First-principles data

Bi2Sb2Ga2Te9, point defect Sn_Sb in a sheet, 1/4 substitution
functional: HSE
work function Φ: 5.0 eV

Cd2CuP2O8 (space group P-1), (001) facet, 6.5 Å thick film
functional: LDA
remark: doubtful
work function Φ: 6.3 eV